Calculated properties

Within r²SCAN, WCu63 (Fm-3m) is found to have a V/N of 11.5 A^3/atom.

anti-ThCr2Si2-type Er2BiO2 (I4/mmm) was studied in r²SCAN, where its shear modulus G equals 39 GPa and its elastic modulus equals 100 GPa.